Crystal & Functional & Remark & Formation energy (against CH4(g) and H2(g)) [eV] \\
\hline
adsorbed CH$_{3}$CH on Ru(0001) & optB88-vdW//rev-vdW-DF2 & the same calculation in rev-vdW-DF2 missed its lab check & 1.00 \\